Simulation summary

C5H4Br13Cu5N (No. 2)
functional: r²SCAN+rVV10
other spins edge below the valence band top: 0.30 eV
other spins edge above the conduction band bottom: 0.12 eV

CoBaF4 (No. 140)
functional: r²SCAN+U
other spins edge below the valence band top: 0.36 eV
other spins edge above the conduction band bottom: 0.78 eV

CrLiP2O7 (No. 4)
functional: r²SCAN+U
other spins edge below the valence band top: 0.83 eV
other spins edge above the conduction band bottom: 1.13 eV

AgCs3F5 (No. 127)
functional: r2SCAN
other spins edge below the valence band top: 0.35 eV
other spins edge above the conduction band bottom: 2.90 eV

ZnTiSnP3O12 (No. 161)
functional: r²SCAN+U
other spins edge below the valence band top: 2.73 eV
other spins edge above the conduction band bottom: 0.00 eV

NiK3O2 (No. 92)
functional: r2SCAN
other spins edge below the valence band top: 0.50 eV
other spins edge above the conduction band bottom: 0.54 eV

BaSr2CuF8 (P-1)
functional: r²SCAN+U
other spins edge below the valence band top: 0.22 eV
other spins edge above the conduction band bottom: 2.61 eV

MnP4O11 (No. 14)
functional: r²SCAN+U
other spins edge below the valence band top: 1.77 eV
other spins edge above the conduction band bottom: 0.16 eV

ScCoKCl6 (No. 5)
functional: r²SCAN+U+rVV10
other spins edge below the valence band top: 0.06 eV
other spins edge above the conduction band bottom: 0.61 eV

Li2CdUS4 (P2/m)
functional: r2SCAN
other spins edge below the valence band top: 1.34 eV
other spins edge above the conduction band bottom: 0.81 eV

Os2O3F7 (P21/c)
functional: r²SCAN+rVV10
other spins edge below the valence band top: 0.02 eV
other spins edge above the conduction band bottom: 0.05 eV

Al2Mg2EuN4 (No. 8)
functional: r2SCAN
other spins edge below the valence band top: 2.52 eV
other spins edge above the conduction band bottom: 0.67 eV

RuPbTlCl6 (No. 163)
functional: r²SCAN+rVV10
other spins edge below the valence band top: 0.33 eV
other spins edge above the conduction band bottom: 1.16 eV

CaV4O20P4 (No. 2)
functional: r²SCAN+U
other spins edge below the valence band top: 1.42 eV
other spins edge above the conduction band bottom: 0.38 eV

CeCaKBr6 (No. 163)
functional: r²SCAN+U
other spins edge below the valence band top: 1.44 eV
other spins edge above the conduction band bottom: 0.85 eV

Zn2NiMn3O8 (C2/m)
functional: r²SCAN+U
other spins edge below the valence band top: 1.11 eV
other spins edge above the conduction band bottom: 1.24 eV